Within r2SCAN, LaBiO4 (C2/c, monoclinic) is found to have an electronic permittivity of 5.04, an ionic permittivity of 12.3, a refractive index of 2.25, a birefringence of 0.171, a reflectance below the gap of 0.147 and an electronic polarisability of 12.2 Å³ per formula unit.
Within r²SCAN+U, Fe3(BO3)F3 (P63/m, hexagonal) (for T = 600 K) is found to have a frequency below which heat is carried in 100 nm grains (50%) of 67 cm-1 and a frequency below which heat is carried in 100 nm grains (90%) of 241 cm-1.
Within r2SCAN, Y2Ti2SiO9 (C2/m, monoclinic) (remark: has imaginary modes; without LO-TO splitting) is found to have a highest zone-center phonon of 1083 cm⁻¹.
Cu2InAlTe4 (I-42m, tetragonal) (for T = 600 K) was studied in r²SCAN+rVV10, where its median free path (heat carriers) equals 86 nm, its median speed (heat carriers) equals 2.0 km/s and its median lifetime (heat carriers) equals 41 ps.
LiMgAlH6 (P321) was studied in r2SCAN (remark: signs depend on the cell's orientation), where its second-harmonic coefficient (d11) equals 0.47 pm/V.
Within r²SCAN+rVV10 and r²SCAN, KTbS2 (R-3m, rhombohedral) is found to have a mean longitudinal polar phonon of 36 meV.
SrMg2(AsO4)2 (P-1, triclinic) was studied in r2SCAN, where its highest phonon frequency equals 925 cm-1, its highest longitudinal phonon frequency at gamma equals 925 cm-1, its mean phonon frequency equals 398 cm-1, its Debye temperature of the mean phonon frequency equals 763 K, its widest phonon gap equals 199 cm-1 and its zero point energy equals 74.0 meV/atom.
Within r2SCAN, lanthanum sesquioxide (La2O3) (R-3c, rhombohedral) (for T = 300 K) is found to have a cubic forces at classical thermal displacements percent of harmonic of 16, a four phonon percent of heat carrying phonons scattering of 4 and a tunnelling percent of conductivity of 7.